Calculated properties

[HISS] tantalum silicide (Ta₂Si) (I4/mcm), -1.2% uniaxial deformation along [100]: wavenumber of the lowest-lying optical phonon at the Brillouin zone centre (negative if imaginary) = 102.1 cm⁻¹
[DFT-r2SCAN] Br₂Cl₄Cs₂Ti (C2/m), in the unit cell of Cs₂HfCl₄Br₂: wavenumber of the lowest-lying optical phonon at the Brillouin zone centre (negative if imaginary) = 32.66 cm⁻¹, average electronic part of the relative permittivity = 3.194, long-wavelength index of refraction (isotropic average) = 1.787
[PET-OMat-S (machine-learned potential)] Zr-Ti-Ta-Mo compound ZrTiTa₄Mo₆ (C2/m): wavenumber of the lowest-lying optical phonon at the Brillouin zone centre (negative if imaginary) = 102.3 cm⁻¹
[DFT-PBEsol] AlAs₂In₃Sb₂ (C2), at 2 gigapascals: wavenumber of the lowest-lying optical phonon at the Brillouin zone centre (negative if imaginary) = 40.89 cm⁻¹
[DFT-PBEsol] Ni-Cu-Al compound NiCuAl₂ (Fm3̄m): wavenumber of the lowest-lying optical phonon at the Brillouin zone centre (negative if imaginary) = 142.1 cm⁻¹, e-ph coupling constant = 0.247, electronic mean free path ℓ at 300 K = 20.82 nm
[MACE-MPA-0 (machine-learned potential)] magnesium gallium tin oxide (MgGa₂SnO₆) (R3): wavenumber of the lowest-lying optical phonon at the Brillouin zone centre (negative if imaginary) = 146.3 cm⁻¹
[PET-OMat-S (machine-learned potential)] gadolinium boride (Gd₂B) (R3̄m): wavenumber of the lowest-lying optical phonon at the Brillouin zone centre (negative if imaginary) = 84.89 cm⁻¹
[DFT-HSE06] Sn3Pb5 (P-43m): wavenumber of the lowest-lying optical phonon at the Brillouin zone centre (negative if imaginary) = 14.43 cm⁻¹